[vdW-DF-cx] LiFeSn2O6 (C2/c), Ru_Fe, 1 in 4 (remark: not the ground state; doubtful: it includes the strain energy of another functional's geometry): substitution energy = 1.58 eV
[HSE06] ordered Hg0.5Zn0.5S0.25Te0.75 (Cm), Al_Zn (next to 4 Te), 1 in 8 (remark: doubtful: it includes the strain energy of another functional's geometry): substitution energy = 0.71 eV